DFT results

4H-SiC [P6₃mc], Y substituting for Si, at the k site of Si, total magnetic moment 1 μ_B for q = 0 and 0 μ_B for q = -1; DD-r²SCAN (remark: from an extrapolated curve; such barriers missed their lab check, and real ones can be far lower); hole capture barrier E_b (classical, CCD, initial charge state q = -1) 0.20 eV
monoclinic HfO2 [P21/c], La on Hf's site next to Zr on Hf's site, charge +2, spin 3/2, about C1 symmetry; DD-PBE0 on HSE06 geometries; integrated spin density summed over all Hf sites -0.08 electrons; integrated spin density summed over all La sites 0.04 electrons; integrated spin density summed over all O sites 3.06 electrons; integrated spin density summed over all Zr sites -0.03 electrons
cubic ZnS (F-43m) with Ga at 1.56% of the Zn positions and a dopant density of 4.0 × 10²⁰ /cm³, non-SOC calculation, ordered array of neutral impurities, host at its undoped r2SCAN lattice constants; r²SCAN (remark: not checked against measurements); mean energy of the minority-spin Ga s level in the conduction band (above the valence band edge) 3.07 eV; bottom of the minority-spin Ga s level in the conduction band (above the valence band edge) 2.95 eV; top of the minority-spin Ga s level in the conduction band (above the valence band edge) 3.13 eV; filling of the minority-spin Ga s level in the conduction band 0.0 %; share on Ga of the minority-spin Ga s level in the conduction band 34 %
CH₃CH(CH₃)OH* → CH₃C(CH₃)OH* + H* on acac-precovered Ru(0001) (2.5 acac/nm²), 1.59 nm² cell, acac: acetylacetonate; harmonic transition-state theory on RPBE//rev-vdW-DF2 (remark: the barrier may be too high, as the path starts above the reactants' lowest state; may be too fast, as any rise to the separated fragments isn't counted; the reactant is unbound in this method, so this means little); base-10 logarithm of the forward reaction rate constant in s⁻¹ at 200 °C 1.6; base-10 logarithm of the forward reaction rate constant in s⁻¹ at 300 °C 3.6; base-10 logarithm of the forward reaction rate constant in s⁻¹ at 400 °C 5.0
GaN, Rh substituting for Ga, charge -1, spin 3/2, about C3v symmetry, nucleus: Ga with 4 N at 1.95 to 1.97 Å, 5.16 Å from the atom with the most spin; HSE06; ⁶⁹Ga quadrupole coupling constant 7.06 MHz; electric field gradient asymmetry parameter 0.00; Voronoi atomic spin population ρ 0.002 electrons
nitrogen dangling bond with three Ga neighbours plus an added F atom, near the interface of SiO₂ grown on the polar faces of Al₀.₂₅Ga₀.₇₅N, 1.1 Å inside Al₀.₂₅Ga₀.₇₅N from interface 2, SiO₂/Al₀.₂₅Ga₀.₇₅N on the (000-1) N face; HSE06 (remark: one site in one model; a lower structure may be missing; the passivant doesn't stay bonded at the defect; the defect moves or rebonds away from this site; a nearby site is lower; a lower state of another sort isn't counted; this method missed its lab check); Fermi level position above the Al₀.₂₅Ga₀.₇₅N VBM where the stable charge state changes between 0 and -1 1.43 eV
bare β-Si₃N₄ (0001) surface, C atom (in C8H12Pt; bonded to 3 H and Pt; C-Pt 2.00 Å) of reacted Pt(MeCp)Me3 (split into C9H15Pt (on N and Si) and H (on N)), adsorbate coverage of 0.67 per nm²; r²SCAN on r²SCAN+rVV10 geometries (remark: the surface is metastable, as it has a lower form; other products may be lower); Bader atomic charge q(C) in the electronic ground state -0.13 e; Bader atomic charge q(C) in the core-hole final state, hole charge counted -0.99 e; change in adsorbate Bader electron population from the ground state to the core-hole state (overestimates electron transfer) 0.23
monoclinic HfO₂, space group P21/c, with Ce substituted on 6.25% of the cation sublattice, epitaxially strained to the (001) plane of the polar phase at +3% biaxial strain, in its own lowest-energy orientation, single Hf₃₀Ce₂O₆₄ SQS; LDA (remark: not checked against measurements); energy relative to the polar o-phase (Pca2_1) film -102.9 meV per formula unit
non-crystalline In-Ga oxide of metal composition In:Ga = 3:1, O atom (bonded to 2 In and 1 Ga; 3.65 Å from the defect) at an O vacancy (charge +2; the missing O was bonded to 3 In; nearest metals In at 2.5 Å, In at 2.6 Å, In at 2.9 Å, Ga at 3.1 Å and In at 3.2 Å); LAK on r²SCAN geometries (remark: such values missed their lab check; a learned potential made the glass; includes a lasting rearrangement of the glass); NQCC C_Q for ¹⁷O -2.69 MHz
HfN [Fm-3m], chromium impurity atoms dissolved, rich limits from the elemental reference phases or the onset of spontaneous vacancy formation, neglecting secondary compound phases; PBEsol on r²SCAN geometries (remark: the same calculation in r2SCAN missed its lab check); activation energy for Hf-vacancy-mediated diffusion at equilibrium under Hf-rich conditions, referenced to the most stable site 5.12 eV; activation energy for Hf-vacancy-mediated diffusion at equilibrium under N-rich conditions, referenced to the most stable site 3.23 eV
surface reaction CHCHC(a) → CCHC(a) + H(a) on the Si termination of HfSi(210) (unit cell axes b < c < a); optB88-vdW//rev-vdW-DF2 (remark: the same calculation in rev-vdW-DF2 missed its lab check); activation energy from the adsorbed reactant 1.28 eV
HfZrO4 [Pc], Al on Hf's site next to Al on Hf's site, polar orthorhombic phase, Hf and Zr in alternate (001) planes, charge -1, spin 1/2, about C1 symmetry, nucleus: O with 1 Al at 2.03 Å, 1 Hf at 2.05 Å, 1 Zr at 2.18 Å and 1 O at 2.24 Å, 2.24 Å from the atom with the most spin; r²SCAN on HSE06 geometries (remark: this charge is never the stable one; in a test radical the isotropic part was over 25% off the all-electron value); isotropic hyperfine parameter a for ¹⁷O -72.7 MHz; A_dip(¹⁷O) (A∥ = A_iso + 2A_dip) -41.4 MHz